First-principles data

compound & case & theory & remark & reaction energy (from the separated reactants to the separated products) [eV] \\
\hline
fluorinated α-Al2O3(1-102), with 8.2 terminal F and 8.2 bridging F per nm² & etch step *AlF3 + *O + HF(g) + HF(g) → *AlF3-F + *O-H + HF(g), where F is shared with Al (HF splitting its H-F bond over AlF3 and O, with a second HF as the proton's relay), 1.22 nm² cell & HSE06-D3(BJ)//r²SCAN+rVV10 & not checked against measurements; the surface is metastable, as it has a lower form & -1.30 \\